Fe4Ga2O9 [C2/m] by r²SCAN+U => spin-spiral stabilization energy relative to the most stable collinear configuration 5.1 meV per magnetic atom